Calculations on the ligand transfer Cl* + H(Me2amd) → Me2amd* + HCl (Me2amd = N,N'-dimethylacetamidinate), which hands Me2amd to a top Co atom (originally bonded to 5 Cl) on CoCl₂(10-14) slab (1.49 nm² supercell) with r2SCAN+rVV10 (remark: the saddle may be that of another motion) yield an atomic charge of the reacting Co atom at the transition state from Bader analysis of 1.21 e, an atomic charge of the reacting Cl atom at the transition state from Bader analysis of -0.30 e and an atomic charge of the reacting H atom at the transition state from Bader analysis of 0.35 e.
With r2SCAN+rVV10, we obtain for the reaction O-H* + CoCp2 → O-Co(C5H5)* + CpH (first ligand exchange) on hydroxylated m-HfO₂(-111) (2.3 terminal OH nm⁻², 2.3 bridging OH nm⁻²) (1.31 nm² supercell) a Bader partial charge of the reacting cobalt atom at the transition state of 0.90 e.